Simulation summary

InAl2BN4 (P-42m), +2.4% uniaxial strain along [001] / DFT-PBEsol / mean atomic volume: 10.3 Å³/atom
SnCd$_{3}$Se$_{2}$Te$_{2}$ (R3m) / rVV10 / formation enthalpy: -0.38 eV/atom
BaAl$_{2}$O$_{4}$ (C2) / DD-RSH-CAM+SOC / theoretical band gap E$_{g}$: 7.82 eV [measured: BaAl2O4 (P63): band gap 5.8 eV (approximate)]
ScAuZnIn (F-43m) / DFT-HSE06 / theoretical band gap E$_{g}$: 0.00 eV